First-principles data

## cubic TaW2Mo in F-43m, No. 216, (110) surface, 4.5 Å thin film
HLE17 results
remark: doubtful
density of states N(E) averaged over approximately EF ± 0.2 eV: 0.911 states/eV per atom

## orthorhombic Nb2CN in Imm2, No. 44
GGA-PBEsol results
density of states N(E) averaged over approximately EF ± 0.2 eV: 0.499 states/eV per atom
Fermi-surface average of vF: 3.467 10⁵ m/s